Calculated properties

We ran DFT-HSE06 on O interstitial near the interface of SiO2 and Si0.75Ge0.25(001) strained to Si (amorphous SiO2 layer, 2.4 Å away from interface 1, bonded to 2 silicon atom(s) when the charge is 0 and 2 when it is -2) (remark: one site in one model; the defect moves or rebonds away from this site; its depth differs with its charge; this method missed its lab check; includes rebonding) and found that its 1D configuration coordinate offset ΔQ, charge states -1/-2 is 6.7 amu^½ Å.